DFT-r2SCAN run on cubic Ni4CoTa (space group No. 216) finished: unscreened plasma energy of the conduction electrons = 2.68 eV, first (lowest) plasmon energy = 9.73 eV, LSPR quality factor −ε′/ε″ (λ = 633 nm) = 0.28, solar energy absorption of an opaque layer = 35 %, visible light transmission (VLT) through a 10 nm film = 22 %, average interband ε₂ between 800 and 2500 nm = 70
DFT-r2SCAN run on tetragonal In2La2Ca2N (space group No. 141) finished: unscreened plasma energy of the conduction electrons = 2.34 eV, lowest bare plasma energy over all polarisations = 1.29 eV, first (lowest) plasmon energy = 11.21 eV, solar energy absorption of an opaque layer = 48 %, visible light transmission (VLT) through a 10 nm film = 24 %, hyperbolic bandwidth = 0.00 eV
DFT-r2SCAN run on hexagonal SrC8 (space group No. 191) finished: unscreened plasma energy of the conduction electrons = 5.13 eV, lowest bare plasma energy over all polarisations = 1.65 eV, first (lowest) plasmon energy = 3.38 eV, width of the transparent region above the plasmon frequency = 0.37 eV, LSPR quality factor −ε′/ε″ (λ = 633 nm) = 2.9, solar energy absorption of an opaque layer = 35 %
DFT-r2SCAN run on MgHfRuIr (space group F-43m) finished: unscreened plasma energy of the conduction electrons = 5.80 eV, first (lowest) plasmon energy = 16.36 eV, LSPR quality factor −ε′/ε″ (λ = 633 nm) = 0.24, solar energy absorption of an opaque layer = 43 %, visible light transmission (VLT) through a 10 nm film = 37 %, average interband ε₂ between 800 and 2500 nm = 22
DFT-r2SCAN run on tetragonal Al8Ag (space group No. 139) finished: unscreened plasma energy of the conduction electrons = 9.02 eV, lowest bare plasma energy over all polarisations = 8.65 eV, first (lowest) plasmon energy = 15.75 eV, LSPR quality factor −ε′/ε″ (λ = 633 nm) = 1.3, solar energy absorption of an opaque layer = 12 %, visible light transmission (VLT) through a 10 nm film = 9 %
DFT-r2SCAN run on Y9Mg5Ni4 (space group P4/mmm) finished: unscreened plasma energy of the conduction electrons = 2.41 eV, lowest bare plasma energy over all polarisations = 2.08 eV, first (lowest) plasmon energy = 12.06 eV, LSPR quality factor −ε′/ε″ (λ = 633 nm) = 0.19, solar energy absorption of an opaque layer = 41 %, visible light transmission (VLT) through a 10 nm film = 32 %
DFT-r2SCAN run on monoclinic Ag2Cu4Sr3 (space group No. 12) finished: unscreened plasma energy of the conduction electrons = 4.93 eV, lowest bare plasma energy over all polarisations = 4.02 eV, first (lowest) plasmon energy = 6.80 eV, LSPR quality factor −ε′/ε″ (λ = 633 nm) = 0.55, solar energy absorption of an opaque layer = 38 %, visible light transmission (VLT) through a 10 nm film = 38 %
DFT-r2SCAN run on orthorhombic In5PtPdSr (space group No. 44) finished: unscreened plasma energy of the conduction electrons = 4.67 eV, lowest bare plasma energy over all polarisations = 4.20 eV, first (lowest) plasmon energy = 11.75 eV, LSPR quality factor −ε′/ε″ (λ = 633 nm) = 0.58, solar energy absorption of an opaque layer = 34 %, visible light transmission (VLT) through a 10 nm film = 24 %
DFT-r2SCAN run on tetragonal GaZrSc2N (space group No. 123) finished: unscreened plasma energy of the conduction electrons = 3.77 eV, lowest bare plasma energy over all polarisations = 3.57 eV, first (lowest) plasmon energy = 8.51 eV, solar energy absorption of an opaque layer = 51 %, visible light transmission (VLT) through a 10 nm film = 17 %, hyperbolic bandwidth = 0.00 eV
DFT-r2SCAN run on orthorhombic Ga4LaCa (space group No. 71) finished: unscreened plasma energy of the conduction electrons = 2.71 eV, lowest bare plasma energy over all polarisations = 1.88 eV, first (lowest) plasmon energy = 13.01 eV, LSPR quality factor −ε′/ε″ (λ = 633 nm) = 0.08, solar energy absorption of an opaque layer = 48 %, visible light transmission (VLT) through a 10 nm film = 33 %
DFT-r2SCAN run on orthorhombic Al5Pt2Sr (space group No. 71) finished: unscreened plasma energy of the conduction electrons = 4.91 eV, lowest bare plasma energy over all polarisations = 4.42 eV, first (lowest) plasmon energy = 15.08 eV, LSPR quality factor −ε′/ε″ (λ = 633 nm) = 0.24, solar energy absorption of an opaque layer = 39 %, visible light transmission (VLT) through a 10 nm film = 28 %
DFT-r2SCAN run on tetragonal In5CrSr (space group No. 123) finished: unscreened plasma energy of the conduction electrons = 4.88 eV, lowest bare plasma energy over all polarisations = 4.71 eV, first (lowest) plasmon energy = 11.48 eV, LSPR quality factor −ε′/ε″ (λ = 633 nm) = 0.62, solar energy absorption of an opaque layer = 29 %, visible light transmission (VLT) through a 10 nm film = 20 %
DFT-r2SCAN run on Pd2Au3Ga2 (space group C2/m) finished: unscreened plasma energy of the conduction electrons = 6.75 eV, lowest bare plasma energy over all polarisations = 5.36 eV, LSPR quality factor −ε′/ε″ (λ = 633 nm) = 0.73, solar energy absorption of an opaque layer = 31 %, visible light transmission (VLT) through a 10 nm film = 36 %, hyperbolic bandwidth = 0.00 eV
DFT-r2SCAN run on Ti2Rh9Pd (space group P4/mmm) finished: unscreened plasma energy of the conduction electrons = 4.84 eV, lowest bare plasma energy over all polarisations = 3.63 eV, first (lowest) plasmon energy = 9.28 eV, LSPR quality factor −ε′/ε″ (λ = 633 nm) = 0.33, solar energy absorption of an opaque layer = 27 %, visible light transmission (VLT) through a 10 nm film = 10 %
DFT-r2SCAN run on orthorhombic ZnSr4Si3 (space group No. 25) finished: unscreened plasma energy of the conduction electrons = 1.84 eV, lowest bare plasma energy over all polarisations = 0.42 eV, first (lowest) plasmon energy = 11.40 eV, solar energy absorption of an opaque layer = 59 %, visible light transmission (VLT) through a 10 nm film = 36 %, hyperbolic bandwidth = 0.00 eV
DFT-r2SCAN run on monoclinic Ag5Pd2Ca4 (space group No. 10) finished: unscreened plasma energy of the conduction electrons = 4.98 eV, lowest bare plasma energy over all polarisations = 4.57 eV, first (lowest) plasmon energy = 9.39 eV, LSPR quality factor −ε′/ε″ (λ = 633 nm) = 0.67, solar energy absorption of an opaque layer = 36 %, visible light transmission (VLT) through a 10 nm film = 41 %
DFT-r2SCAN run on monoclinic Zn5Ir2Ca5 (space group No. 12) finished: unscreened plasma energy of the conduction electrons = 3.14 eV, lowest bare plasma energy over all polarisations = 2.62 eV, first (lowest) plasmon energy = 10.91 eV, LSPR quality factor −ε′/ε″ (λ = 633 nm) = 0.35, solar energy absorption of an opaque layer = 39 %, visible light transmission (VLT) through a 10 nm film = 36 %
DFT-r2SCAN run on L12 Fe3Ge finished: unscreened plasma energy of the conduction electrons = 5.40 eV, first (lowest) plasmon energy = 18.64 eV, LSPR quality factor −ε′/ε″ (λ = 633 nm) = 0.33, solar energy absorption of an opaque layer = 38 %, visible light transmission (VLT) through a 10 nm film = 23 %, average interband ε₂ between 800 and 2500 nm = 32
DFT-r2SCAN run on tetragonal AgMg3Y4 (space group No. 123) finished: unscreened plasma energy of the conduction electrons = 3.35 eV, first (lowest) plasmon energy = 11.21 eV, LSPR quality factor −ε′/ε″ (λ = 633 nm) = 0.19, solar energy absorption of an opaque layer = 44 %, visible light transmission (VLT) through a 10 nm film = 32 %, hyperbolic bandwidth = 0.00 eV
DFT-r2SCAN run on tetragonal ordered CoGa0.5Al0.5 (space group No. 123) finished: unscreened plasma energy of the conduction electrons = 4.24 eV, lowest bare plasma energy over all polarisations = 4.04 eV, first (lowest) plasmon energy = 19.16 eV, LSPR quality factor −ε′/ε″ (λ = 633 nm) = 0.02, solar energy absorption of an opaque layer = 48 %, visible light transmission (VLT) through a 10 nm film = 28 %
DFT-r2SCAN run on orthorhombic Au4Ti (space group No. 71) finished: unscreened plasma energy of the conduction electrons = 4.37 eV, lowest bare plasma energy over all polarisations = 3.63 eV, first (lowest) plasmon energy = 10.06 eV, solar energy absorption of an opaque layer = 44 %, visible light transmission (VLT) through a 10 nm film = 20 %, hyperbolic bandwidth = 0.00 eV
DFT-r2SCAN run on tetragonal SnRu2Mg2Ge (space group No. 99) finished: unscreened plasma energy of the conduction electrons = 2.59 eV, lowest bare plasma energy over all polarisations = 1.07 eV, first (lowest) plasmon energy = 17.66 eV, LSPR quality factor −ε′/ε″ (λ = 633 nm) = 0.04, solar energy absorption of an opaque layer = 49 %, visible light transmission (VLT) through a 10 nm film = 28 %
DFT-r2SCAN run on tetragonal Al2Cu3Mg (space group No. 123) finished: unscreened plasma energy of the conduction electrons = 7.03 eV, lowest bare plasma energy over all polarisations = 6.63 eV, first (lowest) plasmon energy = 15.25 eV, LSPR quality factor −ε′/ε″ (λ = 633 nm) = 0.45, solar energy absorption of an opaque layer = 27 %, visible light transmission (VLT) through a 10 nm film = 13 %
DFT-r2SCAN run on hexagonal Sn3Ga3In (space group No. 176) finished: unscreened plasma energy of the conduction electrons = 7.15 eV, lowest bare plasma energy over all polarisations = 6.33 eV, first (lowest) plasmon energy = 13.02 eV, LSPR quality factor −ε′/ε″ (λ = 633 nm) = 2.4, solar energy absorption of an opaque layer = 10 %, visible light transmission (VLT) through a 10 nm film = 11 %